Calculated properties

compound, symmetry, method, result
ZrTiRh, P4/nmm, r2SCAN, zirconium 4d occupation number per atom 3.1; EF-referenced center of mass of the occupied Zr 4d partial DOS -1.84 eV; titanium 3d occupation number per atom 2.8; EF-referenced center of mass of the occupied Ti 3d partial DOS -1.67 eV; rhodium 4d occupation number per atom 8.3; EF-referenced center of mass of the occupied Rh 4d partial DOS -3.24 eV
monoclinic Ce8TaS17 (cerium tantalum sulfide), "C2/m, monoclinic", r2SCAN, cerium 5d occupation number per atom 2.0; cerium 4f occupation number per atom 1.0; EF-referenced center of mass of the occupied Ce 4f partial DOS -1.09 eV; tantalum 5d occupation number per atom 3.5; sulfur 3p occupation number per atom 4.5; EF-referenced center of mass of the occupied S 3p partial DOS -2.65 eV
trigonal P2 Sb2 Ti1 Zr3, "P3m1, trigonal", r2SCAN, antimony 5p occupation number per atom 3.6; EF-referenced center of mass of the occupied Sb 5p partial DOS -2.90 eV; phosphorus 3p occupation number per atom 3.8; EF-referenced center of mass of the occupied P 3p partial DOS -4.06 eV
ErNiBC, P4/nmm, r2SCAN, erbium 5d occupation number per atom 1.9; nickel 3d occupation number per atom 8.8; EF-referenced center of mass of the occupied Ni 3d partial DOS -2.41 eV; boron 2p occupation number per atom 2.6; carbon 2p occupation number per atom 3.3; EF-referenced center of mass of the occupied C 2p partial DOS -2.95 eV
dittmarite-type NH4CoPO4·H2O, -, r²SCAN+U+rVV10, nitrogen 2p occupation number per atom 4.2; occupied N 2p band centre relative to the VBM -8.15 eV; hydrogen 1s occupation number per atom 0.4; occupied H 1s band centre relative to the VBM -8.36 eV; cobalt 3d occupation number per atom 7.2; occupied Co 3d band centre relative to the VBM -2.52 eV
orthorhombic LaIrSb2 (lanthanum iridium antimonide), "Cmmm, orthorhombic", r²SCAN+rVV10, antimony 5s occupation number per atom 1.6; EF-referenced center of mass of the occupied Sb 5s partial DOS -10.11 eV; antimony 5p occupation number per atom 3.3; EF-referenced center of mass of the occupied Sb 5p partial DOS -3.80 eV
orthorhombic Ru4Si3 (ruthenium silicide), "Pnma, orthorhombic", r2SCAN, ruthenium 4d occupation number per atom 7.5; EF-referenced center of mass of the occupied Ru 4d partial DOS -2.94 eV; silicon 3p occupation number per atom 2.6; EF-referenced center of mass of the occupied Si 3p partial DOS -4.83 eV
SnGe3, P-4m2, r2SCAN, germanium 4p occupation number per atom 2.7; EF-referenced center of mass of the occupied Ge 4p partial DOS -3.61 eV
orthorhombic LaAuZn2Ge (lanthanum gold zinc germanide), "Imm2, orthorhombic", r2SCAN, zinc 3d occupation number per atom 10; EF-referenced center of mass of the occupied Zn 3d partial DOS -7.48 eV; germanium 4s occupation number per atom 1.5; EF-referenced center of mass of the occupied Ge 4s partial DOS -8.75 eV; germanium 4p occupation number per atom 3.5; EF-referenced center of mass of the occupied Ge 4p partial DOS -2.85 eV
rhombohedral Cr1 Fe1 O8 P2, "R3, rhombohedral", r²SCAN+U, oxygen 2p occupation number per atom 5.1; occupied O 2p band centre relative to the VBM -3.62 eV
Li3AgSe2, Ibam, r2SCAN, silver 4d occupation number per atom 9.8; occupied Ag 4d band centre relative to the VBM -3.47 eV; selenium 4p occupation number per atom 5.2; occupied Se 4p band centre relative to the VBM -1.75 eV
orthorhombic Ca2CuGe6 (calcium copper germanide), "Amm2, orthorhombic", r2SCAN, copper 3d occupation number per atom 9.7; EF-referenced center of mass of the occupied Cu 3d partial DOS -4.01 eV; germanium 4s occupation number per atom 1.5; EF-referenced center of mass of the occupied Ge 4s partial DOS -8.40 eV; germanium 4p occupation number per atom 2.9; EF-referenced center of mass of the occupied Ge 4p partial DOS -3.07 eV
tetragonal intermetallic Sc4Ru5Sn, "P4/mmm, tetragonal", r2SCAN, scandium 3d occupation number per atom 1.8; EF-referenced center of mass of the occupied Sc 3d partial DOS -1.81 eV; ruthenium 4d occupation number per atom 7.6; EF-referenced center of mass of the occupied Ru 4d partial DOS -1.71 eV; tin 5s occupation number per atom 1.2; EF-referenced center of mass of the occupied Sn 5s partial DOS -8.38 eV
monoclinic Ag2 O12 Te4 W1, "C2/c, monoclinic", r2SCAN, tellurium 5p occupation number per atom 1.9; occupied Te 5p band centre relative to the VBM -4.76 eV; oxygen 2p occupation number per atom 5.0; occupied O 2p band centre relative to the VBM -3.31 eV
tetragonal intermetallic MgPdIn4, "I4/mcm, tetragonal", r2SCAN, palladium 4d occupation number per atom 9.3; EF-referenced center of mass of the occupied Pd 4d partial DOS -3.52 eV; indium 5s occupation number per atom 1.2; EF-referenced center of mass of the occupied In 5s partial DOS -5.20 eV; indium 5p occupation number per atom 2.1; EF-referenced center of mass of the occupied In 5p partial DOS -3.19 eV
monoclinic C10H6Br2Cl2CuI2N2, "C2/c, monoclinic", r²SCAN+rVV10, chlorine 3p occupation number per atom 5.6; occupied Cl 3p band centre relative to the VBM -1.55 eV
tetragonal intermetallic ScNb2Al4, "I4/mmm, tetragonal", r2SCAN, scandium 3d occupation number per atom 1.8; EF-referenced center of mass of the occupied Sc 3d partial DOS -1.38 eV; niobium 4d occupation number per atom 4.5; EF-referenced center of mass of the occupied Nb 4d partial DOS -1.90 eV; aluminum 3p occupation number per atom 2.2; EF-referenced center of mass of the occupied Al 3p partial DOS -2.79 eV
orthorhombic CsLuNiO3 (cesium lutetium nickel oxide), "Cmcm, orthorhombic", r²SCAN+U, nickel 3d occupation number per atom 8.2; occupied Ni 3d band centre relative to the VBM -3.56 eV; oxygen 2p occupation number per atom 5.1; occupied O 2p band centre relative to the VBM -2.37 eV
tetragonal strontium hydride bromide (SrHBr), "P4/nmm, tetragonal", r2SCAN, hydrogen 1s occupation number per atom 1.7; occupied H 1s band centre relative to the VBM -0.72 eV; bromine 4p occupation number per atom 5.8; occupied Br 4p band centre relative to the VBM -2.05 eV
orthorhombic Rh3PdSi2 (rhodium palladium silicide), "Pmc21, orthorhombic", r2SCAN, rhodium 4d occupation number per atom 8.4; EF-referenced center of mass of the occupied Rh 4d partial DOS -2.87 eV; palladium 4d occupation number per atom 9.3; EF-referenced center of mass of the occupied Pd 4d partial DOS -3.41 eV; silicon 3p occupation number per atom 2.6; EF-referenced center of mass of the occupied Si 3p partial DOS -4.58 eV
ScGeMoO6, P42nm, r²SCAN+U, molybdenum 4d occupation number per atom 3.5; occupied Mo 4d band centre relative to the VBM -4.05 eV; oxygen 2p occupation number per atom 4.9; occupied O 2p band centre relative to the VBM -3.12 eV
CaYRhGe2, C2/m, r2SCAN, germanium 4p occupation number per atom 3.2; EF-referenced center of mass of the occupied Ge 4p partial DOS -2.64 eV
cubic Ra2CdNpO6 (radium cadmium neptunium oxide), "Fm-3m, cubic", r²SCAN+U, cadmium 4d occupation number per atom 9.9; occupied Cd 4d band centre relative to the VBM -6.61 eV; neptunium 6d occupation number per atom 1.8; occupied Np 6d band centre relative to the VBM -3.24 eV; neptunium 5f occupation number per atom 3.6; occupied Np 5f band centre relative to the VBM -1.49 eV
monoclinic Rb4Pu3O10 (rubidium plutonium oxide), "P21/c, monoclinic", r²SCAN+U, rubidium 4p occupation number per atom 5.9; occupied Rb 4p band centre relative to the VBM -10.43 eV; plutonium 6d occupation number per atom 1.6; occupied Pu 6d band centre relative to the VBM -4.10 eV; plutonium 5f occupation number per atom 4.8; occupied Pu 5f band centre relative to the VBM -2.44 eV
triclinic Ca4 Ge4 O20 Ti3 Zr1, "P-1, triclinic", r2SCAN, zirconium 4d occupation number per atom 1.7; occupied Zr 4d band centre relative to the VBM -3.05 eV; titanium 3d occupation number per atom 1.9; occupied Ti 3d band centre relative to the VBM -2.93 eV; germanium 4s occupation number per atom 0.5; occupied Ge 4s band centre relative to the VBM -6.81 eV
tetragonal CaCoAs (calcium cobalt arsenide), "P4/nmm, tetragonal", r2SCAN, cobalt 3d occupation number per atom 7.9; occupied Co 3d band centre relative to the VBM -2.04 eV; arsenic 4s occupation number per atom 1.7; occupied As 4s band centre relative to the VBM -11.50 eV; arsenic 4p occupation number per atom 4.5; occupied As 4p band centre relative to the VBM -3.55 eV
orthorhombic Br1 Cl2 Li3, "Fdd2, orthorhombic", r2SCAN, bromine 4p occupation number per atom 5.7; occupied Br 4p band centre relative to the VBM -0.63 eV; chlorine 3p occupation number per atom 5.8; occupied Cl 3p band centre relative to the VBM -1.44 eV
orthorhombic Cu2GaF6 (copper gallium fluoride), "Pnnm, orthorhombic", r²SCAN+U, fluorine 2p occupation number per atom 5.6; occupied F 2p band centre relative to the VBM -5.94 eV
rhombohedral intermetallic PdCu6, "R-3m, rhombohedral", r2SCAN, palladium 4d occupation number per atom 9.5; EF-referenced center of mass of the occupied Pd 4d partial DOS -3.19 eV; copper 3d occupation number per atom 9.8; EF-referenced center of mass of the occupied Cu 3d partial DOS -2.80 eV
Ca2Pt3Al9, Cmcm, r2SCAN, platinum 5d occupation number per atom 9.0; EF-referenced center of mass of the occupied Pt 5d partial DOS -4.60 eV; aluminum 3p occupation number per atom 2.3; EF-referenced center of mass of the occupied Al 3p partial DOS -3.74 eV
orthorhombic intermetallic Sc6Ni2Al, "Immm, orthorhombic", r2SCAN, scandium 3d occupation number per atom 1.8; EF-referenced center of mass of the occupied Sc 3d partial DOS -1.41 eV; nickel 3d occupation number per atom 8.9; EF-referenced center of mass of the occupied Ni 3d partial DOS -2.33 eV; aluminum 3p occupation number per atom 2.9; EF-referenced center of mass of the occupied Al 3p partial DOS -1.91 eV
cubic Ba2MnTiO6 (barium manganese titanium oxide), "Fm-3m, cubic", r²SCAN+U, oxygen 2p occupation number per atom 5.1; occupied O 2p band centre relative to the VBM -2.05 eV